Simulation summary

ordered Cd₀.₂₅Zn₀.₇₅Se₀.₅S₀.₂₅Te₀.₂₅ (No. 8) by PBEsol → hole mass (harmonic mean over directions) 0.221 m_e, shear modulus (Hill average) 23.71 GPa, Young's modulus (Hill average) 62.79 GPa, Poisson's ratio (Hill average) 0.324, longitudinal speed of sound in a polycrystal 4.120 km/s
CoPtSi (F-43m) by r2SCAN+SOC → calculated band gap 0.00 eV
Y2LaNi (P4mm) by PET-OMat-S (machine-learned potential) → volume 27.4 Å³/atom
anti-CdI2-type dititanium oxide by r2SCAN → lowest optical phonon at the zone centre (negative if imaginary) 170.2 cm⁻¹